Calculated properties

We ran RPBE ΔSCF on r2SCAN+rVV10 geometries on a C atom (bonded to O and 2 C, and to Pt of the surface) of intact adsorbed acetylacetone (enol) on bare Pt(111) surface (areal coverage of 0.94 per square nanometer) (remark: its lab check passed, but had no case like this) and found that its C 1s core-level binding energy (CLBE, Fermi-level reference, aligned to one measured peak) is 285.32 eV.
We ran r2SCAN with semicore states on an In atom (bonded to 4 O at 2.02 to 2.12 Å) in amorphous In-Ga-Zn oxide (In:Ga:Zn = 3:1:1) (defect-free, quenched sample 7) (remark: such values missed their lab check, which had only other elements; a learned potential made the glass) and found that its C_Q (e²qQ/h) of ¹¹⁵In is -285 MHz.
When the H_i–Sr_Hf complex in ferroelectric orthorhombic hafnium oxide (charge 0, spin 1/2, about C1 symmetry, nucleus: Sr with 7 O at 2.32 to 2.49 Å and 1 H at 2.41 Å, part of the defect, 2.32 Å from the atom with the most spin) is calculated with PBEsol on HSE06 geometries (remark: this charge is never the stable one; the electron may be partly the host's own; the isotropic part lacks core polarization), the a_iso(⁸⁷Sr) is -14.6 MHz and the b(⁸⁷Sr) (hyperfine convention A∥ = a + 2b) is -7.09 MHz.
When PF2O adsorbed on the Rh(100) surface is calculated with rev-vdW-DF2, the nearest-neighbour O_ads–Rh_surf distance is 2.19 Å, the nearest-neighbour P_ads–Rh_surf distance is 2.21 Å, the adsorbate O–P bond length is 1.58 Å and the adsorbate P–F bond length is 1.59 Å.
We ran BEEF-vdW on rev-vdW-DF2 geometries on an ordered monolayer of the amine C8H19N (R-NH2 → RNH2*, R = octyl) on bare Au(111) (5.49 molecules per nm², 2 per cell) (remark: not checked against measurements; without the herringbone reconstruction; not every molecule is bonded to the surface) and found that its grafting energy per molecule from the vapour onto the ungrafted surface (favourable when negative) is -0.67 eV.
We ran PBEsol (partly with r2SCAN force constants) + T-matrix on a Ga_Be center in bromellite (beryllium oxide) (charge state +1) (remark: not checked against measurements; the defect's scattering is probably a little low; a charged defect's resonance can depend on the cell's size) and found that its lowest resonance frequency in phonon scattering from the phase shifts, including broad resonances is 5.0 THz.
When gaseous PbH3 (name: lead trihydride) is calculated with binary-encounter-Bethe (BEB) theory on G0W0 levels//ωB97X-D3(BJ) (remark: not checked against measurements; too low, as an outer core shell is left out), the electron-impact total ionization cross section (TICS) at 70 eV is 5.93 Å², the electron-impact total ionization cross section (TICS) at 100 eV is 5.31 Å², the electron-impact total ionization cross section (TICS) at 200 eV is 3.74 Å², the electron-impact total ionization cross section (TICS) at 500 eV is 2.01 Å² and the electron-impact total ionization cross section (TICS) at 1000 eV is 1.17 Å².
When the band of the O-H stretch of weakly hydrogen-bonded OH bonded to three La (the higher in wavenumber of 2 such; one mode per cell) on hydroxylated hexagonal La2O3(0001) with 10.0 × 10¹⁴ OH per cm² (cell covering 1.2 square nanometres) is calculated with rev-vdW-DF2 (remark: such values missed their lab check in r2SCAN+rVV10; one of several forms of this termination), the harmonic wavenumber is 3651 cm-1.